First-principles data

With PBEsol, we obtain for Pb$_6$CdSe$_7$ (I4/mmm) a calculated bandgap of 0.3 eV.

With HSE06+SOC, we obtain for Co$_2$Ga$_2$Se$_5$ (P$\bar{3}$m1) (under 1.5 GPa pressure) a calculated bandgap of 0.0 eV.

Calculations on KAlSTe (I2$_1$2$_1$2$_1$) (lattice parameters set to AgAlSTe values) with LDA yield a calculated bandgap of 2.3 eV.

Calculations on PtTi (P2$_1$3) with HISS yield a calculated bandgap of 0.0 eV.

Calculations on C$_{10}$H$_8$BrSb$_3$O$_2$ (P2$_1$/m) with rVV10 yield a calculated bandgap of 0.0 eV.

Calculations on silicon tetrachloride (I$\bar{4}$3m) (under 1.5 GPa pressure) with r²SCAN0 yield a calculated bandgap of 8.3 eV.

With HSE06, we obtain for Ca$_2$BiNbO$_6$ (C2/m) (uniaxial strain ∥ [010]: -1%) a calculated bandgap of 2.9 eV.

Calculations on Mo$_2$O$_2$ICl$_7$ (P1) (under 2 GPa pressure) with LDA yield a calculated bandgap of 0.6 eV.